Simulation summary

compound; space group; system; functional; result
LaYAl2O6; I-42m; [100] axis strained uniaxially by -1.2%; DFT (PBEsol); calculated band gap 3.5 eV
BiInBr6; -; nanosheet, biaxial in-plane strain ε = +1.2%; DFT-LDA; calculated minimum direct band gap 2.947 eV
Pb7S4Se3; R-3m; R-3m ordered phase, 29% dissimilar pairs; DFT (PBEsol); calculated minimum direct band gap 0.174 eV
Li16Ta2N8O; R-3; -; SevenNet-l3i5 (machine-learned potential); formation energy -0.9 eV per atom